formula & space group & case & functional & remark & highest phonon wavenumber at q = 0 (without LO–TO splitting) [1/cm] \\
\hline
ScTaO4 & Cmmm & -1% biaxial strain in the (100) plane & GGA-PBEsol & without LO-TO splitting & 824 \\
InYN$_2$ & P3m1 & - & MACE-MPA-0 (machine-learned potential) & without LO-TO splitting & 506 \\
Sr2H2ClBr & P4mm & at 12 GPa & GGA-PBEsol & without LO-TO splitting & 1100 \\
CSiO$_4$ & C2 & - & MACE-MPA-0+D3(BJ) (machine-learned potential) & without LO-TO splitting & 1190 \\
Sc2O2S & P63/mmc & +0.5% uniaxial strain along [1-100] & GGA-PBEsol & without LO-TO splitting & 606 \\
GaInBAs$_3$ & P3m1 & - & GGA-PBE & without LO-TO splitting & 598 \\
TiInN2 & P4/mmm & - & GGA-PBEsol & without LO-TO splitting & 524 \\
CuPt-ordered Ga2PAs & R3m & - & GFN1-xTB (tight binding) & without LO-TO splitting & 304 \\
L10 NiFe & P4/mmm & -4.5% biaxial strain in the (001) plane, other dimensions held & EAM (force field) & without LO-TO splitting & 665 \\
TlKBr$_2$ & P$\bar{3}$m1 & in the KTlI$_2$ lattice & SevenNet-l3i5 (machine-learned potential) & without LO-TO splitting & 77 \\
B$_2$NP & P$\bar{6}$m2 & - & PET-OMAD-S+D3(BJ) (machine-learned potential) & without LO-TO splitting & 1356 \\
NiAs-type MnSe & P63/mmc & -0.5% uniaxial strain along [1-100] & PET-OMat-S (machine-learned potential) & without LO-TO splitting & 184 \\